MnPdCu2 (P4/mmm); r2SCAN; mean Bader atomic volume of manganese: 11.1 Å³; mean Bader atomic volume of palladium: 16.9 Å³; mean Bader atomic volume of copper: 12.4 Å³
monoclinic ZrSn(PO₄)₂ (C2/m, monoclinic); r2SCAN; mean Bader atomic volume of zirconium: 10.0 Å³; mean Bader atomic volume of tin: 20.9 Å³; mean Bader atomic volume of phosphorus: 2.8 Å³; mean Bader atomic volume of oxygen: 16.1 Å³
triclinic Mo₄O₁₁ (P1, triclinic); r2SCAN+U; mean Bader atomic volume of molybdenum: 9.9 Å³; mean Bader atomic volume of oxygen: 15.9 Å³
K4Si(P2S6)2 (C2/c); r2SCAN+rVV10; mean Bader atomic volume of potassium: 21.9 Å³; mean Bader atomic volume of silicon: 5.8 Å³; mean Bader atomic volume of phosphorus: 10.9 Å³; mean Bader atomic volume of sulfur: 32.7 Å³
Hg2Tl7 (P-3m1); r2SCAN; mean Bader atomic volume of mercury: 29.3 Å³; mean Bader atomic volume of thallium: 29.4 Å³
hexagonal Sc₂C (P6₃/mmc, hexagonal); r2SCAN; mean Bader atomic volume of scandium: 17.3 Å³; mean Bader atomic volume of carbon: 19.0 Å³
hexagonal Nb₃C₂S (P6₃/mmc, hexagonal); r2SCAN; mean Bader atomic volume of niobium: 11.7 Å³; mean Bader atomic volume of carbon: 11.6 Å³; mean Bader atomic volume of sulfur: 17.9 Å³
monoclinic NbWTe₄ (Cm, monoclinic); r2SCAN+rVV10; mean Bader atomic volume of niobium: 14.8 Å³; mean Bader atomic volume of tungsten: 17.0 Å³; mean Bader atomic volume of tellurium: 31.2 Å³
W2TeSe3 (Pm); r2SCAN+rVV10; mean Bader atomic volume of tungsten: 14.4 Å³; mean Bader atomic volume of tellurium: 30.9 Å³; mean Bader atomic volume of selenium: 25.8 Å³
tetragonal MnFe₂Pd₉ (P4/mmm, tetragonal); r2SCAN; mean Bader atomic volume of manganese: 10.9 Å³; mean Bader atomic volume of iron: 10.8 Å³; mean Bader atomic volume of palladium: 15.8 Å³
TiVMnN (I4mm); r2SCAN; mean Bader atomic volume of titanium: 9.3 Å³; mean Bader atomic volume of vanadium: 11.7 Å³; mean Bader atomic volume of manganese: 14.5 Å³; mean Bader atomic volume of nitrogen: 10.9 Å³
monoclinic KBaAsS₄ (P2₁/m, monoclinic); r2SCAN+rVV10; mean Bader atomic volume of potassium: 22.2 Å³; mean Bader atomic volume of barium: 26.3 Å³; mean Bader atomic volume of arsenic: 13.9 Å³; mean Bader atomic volume of sulfur: 33.4 Å³
(H3O)(HF)3F (P-1); r2SCAN+rVV10; mean Bader atomic volume of oxygen: 16.2 Å³; mean Bader atomic volume of hydrogen: 1.0 Å³; mean Bader atomic volume of fluorine: 16.1 Å³
orthorhombic Mg₁₄SnBi (Amm2, orthorhombic); r2SCAN; mean Bader atomic volume of magnesium: 19.9 Å³; mean Bader atomic volume of tin: 46.0 Å³; mean Bader atomic volume of bismuth: 46.6 Å³
tetragonal Rb₂AuBr₅ (I4mm, tetragonal); r2SCAN+rVV10; mean Bader atomic volume of rubidium: 28.8 Å³; mean Bader atomic volume of gold: 22.5 Å³; mean Bader atomic volume of bromine: 36.5 Å³
monoclinic Y₅Ir₂ (C2/c, monoclinic); r2SCAN; mean Bader atomic volume of yttrium: 20.5 Å³; mean Bader atomic volume of iridium: 41.1 Å³